DFT results

PET-OMAD-S+D3(BJ) (machine-learned potential) predicts that gold cyanide (P6mm, no. 183) (remark: doubtful: it relaxed to a cell whose proportions differ from the given one's by over 8%) has a volume of 14.7 Å³ per atom.

HSE06 gives Ge2SiC (P3m1) a volume of 16.4 Å³ per atom.

PBEsol predicts that LuCoC₂ (Amm2, no. 38) has a volume of 11.0 Å³ per atom.

HSE06 predicts that ordered GaP₀.₄As₀.₄Sb₀.₂ (R3m, no. 160) has a volume of 23.0 Å³ per atom.

PET-MAD-S 1.6 (machine-learned potential) predicts that Y₅ScWO₁₂ (P1, no. 1) has a volume of 13.2 Å³ per atom.

PET-OMat-S (machine-learned potential) gives FeRh₂Pb (I4/mmm, no. 139) a volume of 16.0 Å³ per atom.

HSE06 gives ordered Mg₀.₂Hg₀.₈S₀.₈Se₀.₂ (R3m, no. 160) (+1.6% (0001) biaxial strain) a volume of 26.5 Å³ per atom.

MACE-MPA-0 (machine-learned potential) gives Ge2BiGaTe5 (Cm) a volume of 32.5 Å³ per atom.

HISS predicts that RuPdZn2 (Fm-3m) has a volume of 13.6 Å³ per atom.

MACE-MPA-0 (machine-learned potential) gives CdInGaSe₂Te₂ (C2, no. 5) a volume of 32.5 Å³ per atom.

LDA gives ordered Cd₀.₅Hg₀.₅MnTe₂ (P3m1, no. 156) (remark: not the ground state) a volume of 31.8 Å³ per atom.

r2SCAN predicts that KNbO₂ (R3m, no. 160) has a volume of 12.7 Å³ per atom.

r2SCAN gives ordered BePbP₀.₅As₁.₅ (C2, no. 5) a volume of 22.7 Å³ per atom.

B3PW91 gives ordered Rb₀.₅Na₀.₅ZnP (P4mm, no. 99) a volume of 23.3 Å³ per atom.

HSE12 predicts that HfTaAu (P4/nmm, no. 129) has a volume of 19.0 Å³ per atom.

PET-MAD-S 1.6 (machine-learned potential) gives Zn₆SeTe₅ (Pmm2, no. 25) a volume of 27.5 Å³ per atom.